Calculated properties

According to DFT-r2SCAN, NbTi5C6 (space group #164) (+1.5% uniaxial strain along [0001]) has a lowest optical phonon at the zone centre (negative if imaginary) of 104.5 cm⁻¹.
At the PET-OMat-S+D3(BJ) (machine-learned potential) level, Bi3SbSe2Te4 (space group #160) (+1.5% uniaxial strain along [1-100], other dimensions held) shows a lowest optical phonon at the zone centre (negative if imaginary) of 16.80 cm⁻¹.
At the r2SCAN+D3(BJ) level, Hf5S3Se5Te2 (space group #156) (+4.5% biaxial strain in the (0001) plane) shows a lowest optical phonon at the zone centre (negative if imaginary) of 11.38 cm⁻¹.
At the PET-OMat-S (machine-learned potential) level, rocksalt stannous selenide (space group #225) (-3% uniaxial strain along [111]) shows a lowest optical phonon at the zone centre (negative if imaginary) of -40.50 cm⁻¹.
According to DFT-r2SCAN, Ir2CuZn (space group #99) (+1.5% uniaxial strain along [100]) has a lowest optical phonon at the zone centre (negative if imaginary) of 113.7 cm⁻¹.
According to PET-OMat-S (machine-learned potential), NbNiGe (space group P-62m) has a lowest optical phonon at the zone centre (negative if imaginary) of 68.43 cm⁻¹.
According to r2SCAN+D4, NaCuC2 (space group P4/mmm) (+1% biaxial strain in the (110) plane) has a lowest optical phonon at the zone centre (negative if imaginary) of 99.77 cm⁻¹.
According to DFT-PBEsol, KCdIrH6 (space group #216) has a lowest optical phonon at the zone centre (negative if imaginary) of 30.40 cm⁻¹, a mean electronic relative permittivity of 5.231, a long-wavelength refractive index (mean over directions) of 2.287 and a birefringence (extraordinary less ordinary index) of 0.000.